Simulation summary

1. MgGaF5 [C2221], temperature: 100: Boltzmann equation in r²SCAN r2SCAN BTE lattice thermal conductivity at 100 K, averaged over x, y and z 34.58 W/mK, κ_lat along the lowest-conductivity axis (T = 100 K, BTE, r²SCAN) 30.84 W/mK, ratio of largest to smallest principal lattice thermal conductivity at 100 K from the phonon Boltzmann equation at the r²SCAN level 1.32, mean fractional phonon linewidth at T = 100 K from r²SCAN Boltzmann transport calculations 0.34 %, ratio of coherence conductivity κ_c to total lattice thermal conductivity κ_L at 100 K (BTE with the r2SCAN functional) 0.20 %
2. tetragonal Na2Zn2O3 [P4_32_12, tetragonal], temperature: 100: Boltzmann equation in r²SCAN r2SCAN BTE lattice thermal conductivity at 100 K, averaged over x, y and z 14.12 W/mK, κ_lat along the lowest-conductivity axis (T = 100 K, BTE, r²SCAN) 13.51 W/mK, ratio of largest to smallest principal lattice thermal conductivity at 100 K from the phonon Boltzmann equation at the r²SCAN level 1.07, mean fractional phonon linewidth at T = 100 K from r²SCAN Boltzmann transport calculations 0.60 %
3. orthorhombic K2SiAs2 [Ibam, orthorhombic], temperature: 100: Boltzmann equation in r²SCAN r2SCAN BTE lattice thermal conductivity at 100 K, averaged over x, y and z 4.82 W/mK, κ_lat along the lowest-conductivity axis (T = 100 K, BTE, r²SCAN) 2.67 W/mK, ratio of largest to smallest principal lattice thermal conductivity at 100 K from the phonon Boltzmann equation at the r²SCAN level 3.03, mean fractional phonon linewidth at T = 100 K from r²SCAN Boltzmann transport calculations 0.78 %, ratio of coherence conductivity κ_c to total lattice thermal conductivity κ_L at 100 K (BTE with the r2SCAN functional) 1.18 %
4. kesterite Ag2ZnSiS4, temperature: 100: Boltzmann equation in r²SCAN r2SCAN BTE lattice thermal conductivity at 100 K, averaged over x, y and z 2.66 W/mK, κ_lat along the lowest-conductivity axis (T = 100 K, BTE, r²SCAN) 2.42 W/mK, ratio of largest to smallest principal lattice thermal conductivity at 100 K from the phonon Boltzmann equation at the r²SCAN level 1.15, mean fractional phonon linewidth at T = 100 K from r²SCAN Boltzmann transport calculations 1.28 %
5. Cs2HfS3 [Cmcm], temperature: 100: Boltzmann equation in r²SCAN+rVV10 r2SCAN BTE lattice thermal conductivity at 100 K, averaged over x, y and z 1.85 W/mK, κ_lat along the lowest-conductivity axis (T = 100 K, BTE, r²SCAN) 1.28 W/mK, ratio of largest to smallest principal lattice thermal conductivity at 100 K from the phonon Boltzmann equation at the r²SCAN level 2.14, mean fractional phonon linewidth at T = 100 K from r²SCAN Boltzmann transport calculations 1.65 %, ratio of coherence conductivity κ_c to total lattice thermal conductivity κ_L at 100 K (BTE with the r2SCAN functional) 3.17 %
6. chalcopyrite ZnSiAs2 [I-42d], temperature: 100: Boltzmann equation in r²SCAN+rVV10 r2SCAN BTE lattice thermal conductivity at 100 K, averaged over x, y and z 94.78 W/mK, κ_lat along the lowest-conductivity axis (T = 100 K, BTE, r²SCAN) 92.14 W/mK, ratio of largest to smallest principal lattice thermal conductivity at 100 K from the phonon Boltzmann equation at the r²SCAN level 1.04, mean fractional phonon linewidth at T = 100 K from r²SCAN Boltzmann transport calculations 0.11 %